With HSE06 hybrid DFT, we obtain for the (0 1 0) face of monoclinic La3GaSi (P21/m) (9.7-Å-thick slab) an electron work function of 3.15 eV.
Calculations on the (1 0 1) face of tetragonal V5Mo4Rh (P4/mmm) (5.9-Å-thick slab) with HSE06 hybrid DFT yield an electron work function of 3.62 eV.
Calculations on the (0 0 1) face of cubic NiAl12 (Im-3) (7.5-Å-thick slab) with HSE06 hybrid DFT yield an electron work function of 4.03 eV.
Calculations on the (10-10) face of hexagonal La3RhNi2Sn3 (P-62m) (19.2-Å-thick slab) with DFT (PBEsol) yield an electron work function of 2.76 eV.
Calculations on the (110) surface of Ni3Cu7 (C2/m) (10.2 Å film) with r2SCAN meta-GGA yield an electron work function of 4.65 eV.
With HSE06 hybrid DFT, we obtain for the (0 1 0) face of monoclinic Ta4CN (C2/m) (7.7-Å-thick slab) an electron work function of 3.55 eV.
With r2SCAN meta-GGA, we obtain for the (1 0 0) face of orthorhombic Nb5Bi (Cmmm) (4.6-Å-thick slab) an electron work function of 4.27 eV.
Calculations on the (10-10) face of hexagonal LaRh2 (P63/mmc) (9.3-Å-thick slab) with rev-vdW-DF2 yield an electron work function of 3.01 eV.
With r2SCAN+D3(BJ), we obtain for the (1 1 0) face of monoclinic Zr6C3N2 (C2/m) (4.7-Å-thick slab) an electron work function of 2.95 eV.
With r2SCAN meta-GGA, we obtain for the (1 1 0) face of tetragonal ScTiCo2 (P4/mmm) (8.4-Å-thick slab) (remark: doubtful) an electron work function of 4.09 eV.
Calculations on a (100) film of Ni2AuZn (~8 Å thick, indexed on the ordered crystal's axes, outermost Au replaced by Ag) with HSE06 hybrid DFT (remark: doubtful: the cells may be in different spin or electronic states, so their differences needn't come from the stated change) yield an electron work function of 4.25 eV.
Calculations on the (0 1 0) face of orthorhombic CoNiAl3 (Imm2) (7.3-Å-thick slab) with DFT (PBEsol) yield an electron work function of 4.52 eV.
With N12, we obtain for the (1 0 0) face of tetragonal NbWMo (I4mm) (11.1-Å-thick slab) an electron work function of 3.77 eV.
Calculations on the (1 0 0) face of monoclinic Ta4Mo3 (C2/m) (10.1-Å-thick slab) with vdW-DF3-opt1 yield an electron work function of 4.32 eV.
Calculations on a (110) film of Au3Sn2Sb (~13 Å thick, indexed on the ordered crystal's axes, outermost Sn replaced by Ge) with r2SCAN meta-GGA yield an electron work function of 4.70 eV.
Calculations on the (11-20) face of rhombohedral Ca4Mg3 (R-3) (14.9-Å-thick slab) with DFT-LDA yield an electron work function of 2.99 eV.